Simulation summary

1. In-Ga-Zn oxide (amorphous, 3:2:1 metal atomic ratio), O atom (bonded to 2 Ga; to 1 In and 2 Ga without the defect; 3.69 Å from the defect) at interstitial H (charge -1; as a hydroxyl; nearest metals Ga at 2.3 Å, In at 2.5 Å, Ga at 2.5 Å, In at 2.6 Å and In at 2.9 Å): LAK on r2SCAN geometries (remark: such values missed their lab check; a learned potential made the glass; metals trap two of the electrons, and in HSE06 such forms are almost never as stable as charge +1; includes a lasting rearrangement of the glass) oxygen-17 quadrupolar coupling C_Q -4.43 MHz